Q: What does TASK give for V_O with 2 added H near the a-ZrO2/a-Al2O3 interface (distance from interface 1 into the amorphous Al2O3: 0.1 Å) (remark: one site in one model; a metastable level in HSE06; the same calculation in HSE06 missed its lab check)?
A: The +1/0 CTL referenced to the VBM of amorphous ZrO2 is 2.11 eV.